Calculated properties

V9Mo2 [C2/m], zirconium-for-vanadium substitution (Zr_V) (site 3 of 5), doped with 11.1% zirconium by r2SCAN => length of lattice vector a 12.49 Å, cell parameter along the b axis 4.425 Å, lattice parameter c 6.552 Å, average of the 14 shortest interatomic distances from the doping site 2.881 Å, ΔV_atom/V_atom 5.758 %
Au5InGe [P4/mmm], Si substituting for In, 1 in 4 by r2SCAN => length of lattice vector a 4.456 Å, lattice parameter c 6.615 Å, average of the 12 shortest interatomic distances from the doping site 2.916 Å, ΔV_atom/V_atom -0.232 %
GaAlSb2 [Cm] by PBEsol => length of lattice vector a 7.515 Å, cell parameter along the b axis 4.347 Å, lattice parameter c 14.40 Å, D_calc 4.880 g/cc, average nearest-neighbour interatomic distance 2.654 Å, mean bond length at the Sb site for 4-fold coordination 2.659 Å
Ba2Pt5Au5 [Pmmm], mercury-for-gold substitution (HgAu) (next to 2 Au and 4 Pt), doped with 20% mercury by r2SCAN (remark: doubtful: the k-mesh, or the interpolation on it, may be too coarse) => length of lattice vector a 4.465 Å, cell parameter along the b axis 5.692 Å, lattice parameter c 9.880 Å
Sr3ScIn12 [P4/mmm], Cd substituting for In (site 3 of 5), 1 in 24 by PBEsol => length of lattice vector a 4.691 Å, lattice parameter c 18.63 Å, average of the 12 shortest interatomic distances from the doping site 3.318 Å, ΔV_atom/V_atom -0.159 %
Zr5TaGe4 [P4/m] by r2SCAN => length of lattice vector a 7.084 Å, lattice parameter c 3.772 Å
BaNCOI [Pnma], P substituting for C, 1 in 8 by HSE06 => length of lattice vector a 8.652 Å, cell parameter along the b axis 4.660 Å, lattice parameter c 12.09 Å, average of the 2 shortest interatomic distances from the doping site 1.521 Å, ΔV_atom/V_atom 0.997 %
hcp Co [P63/mmc], Li substituting for Co, 1 in 36 by r2SCAN => length of lattice vector a 2.467 Å, lattice parameter c 4.021 Å, average of the 12 shortest interatomic distances from the doping site 2.479 Å, ΔV_atom/V_atom 0.154 %